DFT results

Formula & Symmetry & Method & Energy above the convex hull [meV atom⁻¹] & Density [g/cc] \\
\hline
Cs$_2$WOF$_5$ & I4mm, tetragonal & r2SCAN+U & 0.0 & 4.83 \\